Simulation summary

Q: What does PBEsol+SOC give for a neutral Rh-on-Co antisite in Rh2CoAl3 [P4/mmm] (24-atom cell)?
A: The density of states within about 0.4 eV of the Fermi level is 0.330 states/eV per atom, the net spin moment of the cell is 0.496 μB, the largest spin moment on one atom is 0.232 μB and the largest orbital moment on one atom, in size is 0.014 μB.

Task: estimate the r2SCAN meta-GGA result for a neutral As vacancy in Hf2AsP [R3m] (52-atom cell).
Answer: density of states within about 0.4 eV of the Fermi level 0.252 states/eV per atom

Q: What does DFT-LDA give for Ag on the Zn site in LaZnSi [P-6m2] (on 1 of 8 sublattice sites)?
A: The density of states within about 0.4 eV of the Fermi level is 0.669 states/eV per atom.

Q: What does r2SCAN meta-GGA give for a neutral Pd vacancy defect in IrPdSi [F-43m] (48-site supercell)?
A: The density of states within about 0.4 eV of the Fermi level is 0.387 states/eV per atom.

Task: estimate the r2SCAN meta-GGA result for Zr2RuSi2 [Immm].
Answer: density of states within about 0.4 eV of the Fermi level 0.549 states/eV per atom

Q: What does rev-vdW-DF2 give for Mg on the Al site (next to 8 Al and 4 Rh) in Rh2Al5 [P6_3/mmc] (on 1 of 20 sublattice sites)?
A: The density of states within about 0.4 eV of the Fermi level is 0.256 states/eV per atom.

Q: What does r2SCAN meta-GGA give for a neutral Ni vacancy defect in TiCo2Ni [P4/mmm] (32-site supercell) (remark: doubtful)?
A: The density of states within about 0.4 eV of the Fermi level is 0.516 states/eV per atom, the spin polarisation near the Fermi level is -77.99 %, the net spin moment of the cell is 14.23 μB and the largest spin moment on one atom is 1.393 μB.

Q: What does WC give for Y2ZnGe [C2/m]?
A: The density of states within about 0.4 eV of the Fermi level is 0.577 states/eV per atom.

Q: What does r2SCAN meta-GGA give for LaAuN [P4/nmm]?
A: The density of states within about 0.4 eV of the Fermi level is 0.289 states/eV per atom.

Task: estimate the HSE06 hybrid DFT result for a neutral Cu antisite on the Hf site in HfCuAl5 [P4/mmm] (28-site supercell).
Answer: density of states within about 0.4 eV of the Fermi level 0.312 states/eV per atom

Task: estimate the MS0 result for Re substituting for W (site 5 of 5) in W5MoIr5Cu [Pm] (1 in 10).
Answer: density of states within about 0.4 eV of the Fermi level 0.554 states/eV per atom

Q: What does DFT-LDA give for Rh2ZnIn2 [P4/mbm]?
A: The density of states within about 0.4 eV of the Fermi level is 0.420 states/eV per atom.

Task: estimate the TM result for a neutral N vacancy defect (site 5 of 5) in Hf3Zr3CN5 [Pmm2] (24-site supercell).
Answer: density of states within about 0.4 eV of the Fermi level 0.289 states/eV per atom

Task: estimate the v2-sregTM result for a neutral Sr vacancy defect (site 3 of 3) in Sr3CaFe4O12 [Amm2] (40-site supercell).
Answer: density of states within about 0.4 eV of the Fermi level 0.278 states/eV per atom, spin polarisation near the Fermi level -28.53 % and largest spin moment on one atom 2.903 μB

Task: estimate the r2SCAN meta-GGA result for a neutral Ga vacancy defect in Sc3Ga [Pm-3m] (32-site supercell).
Answer: density of states within about 0.4 eV of the Fermi level 1.445 states/eV per atom

Task: estimate the WC result for a neutral Pd vacancy defect in PdNF [P-1] (36-site supercell).
Answer: density of states within about 0.4 eV of the Fermi level 0.270 states/eV per atom

Q: What does DFT (PBEsol) give for Ta substituting for Ti in Ti2Rh6B [Fm-3m] (1 in 8)?
A: The density of states within about 0.4 eV of the Fermi level is 0.522 states/eV per atom.

Q: What does BLYP give for Zr on the Hf site in Hf2Ta2V3C7 [R-3m] (x_Zr = 25%)?
A: The density of states within about 0.4 eV of the Fermi level is 0.461 states/eV per atom.

Q: What does DFT (PBEsol) give for Cu on the Mg site in MgZrSb2 [P-3m1] (on 1 of 9 sublattice sites)?
A: The density of states within about 0.4 eV of the Fermi level is 0.362 states/eV per atom.

Task: estimate the r2SCAN meta-GGA result for Ti3Nb3C2N4 [Pm].
Answer: density of states within about 0.4 eV of the Fermi level 0.378 states/eV per atom

Q: What does r2SCAN meta-GGA give for Br on the Te site in Co2AuTe4 [I4_1/amd] (on 1 of 16 sublattice sites)?
A: The density of states within about 0.4 eV of the Fermi level is 0.330 states/eV per atom.

Task: estimate the SOGGA result for Ta3Mo2Rh [P4/mmm].
Answer: density of states within about 0.4 eV of the Fermi level 0.647 states/eV per atom

Task: estimate the r2SCAN+D3(BJ) result for a neutral In vacancy defect in La2ZnIn [P4/mmm] (32-site supercell).
Answer: density of states within about 0.4 eV of the Fermi level 0.847 states/eV per atom

Task: estimate the rVV10 result for W on the Pt site in L10 PtMn (on 1 of 16 sublattice sites) (remark: doubtful: the run may have ended in a false, metastable or unconverged electronic or spin state).
Answer: density of states within about 0.4 eV of the Fermi level 0.762 states/eV per atom and largest spin moment on one atom 3.249 μB

Task: estimate the r2SCAN+SOC result for a neutral Zr vacancy defect (next to 3 C and 3 N) in Zr7C2N5 [P-1] (28-site supercell).
Answer: density of states within about 0.4 eV of the Fermi level 0.218 states/eV per atom

Task: estimate the optB88-vdW result for LaRuIrP2 [P4/nmm].
Answer: density of states within about 0.4 eV of the Fermi level 0.370 states/eV per atom

Q: What does r2SCAN meta-GGA give for a neutral Nb vacancy defect (site 2 of 2) in Hf2TaNb3C6 [P-3m1] (48-site supercell)?
A: The density of states within about 0.4 eV of the Fermi level is 0.269 states/eV per atom.

Q: What does BEEF-vdW give for a neutral Al vacancy in Rh3CuAl2 [P4/mmm] (24-atom cell)?
A: The density of states within about 0.4 eV of the Fermi level is 0.766 states/eV per atom.

Q: What does optB86b-vdW give for a neutral La-on-Au antisite (site 1 of 3) in La2Au4GaSi3 [P-4m2] (30-atom cell)?
A: The density of states within about 0.4 eV of the Fermi level is 0.385 states/eV per atom.

Task: estimate the HSE06 hybrid DFT result for a neutral Mg-on-Au antisite in CaMg2Au2 [P4/mmm] (30-atom cell).
Answer: density of states within about 0.4 eV of the Fermi level 0.400 states/eV per atom

Task: estimate the PBEsol+D3(BJ) result for a neutral Se vacancy defect (site 2 of 3) in Cu3SbSe4 [Pmn2_1] (32-site supercell).
Answer: density of states within about 0.4 eV of the Fermi level 0.373 states/eV per atom

Q: What does HSE06 hybrid DFT give for the neutral H interstitial in Pd4Ag2Cu3 [C2/m] (36-site supercell)?
A: The density of states within about 0.4 eV of the Fermi level is 0.230 states/eV per atom.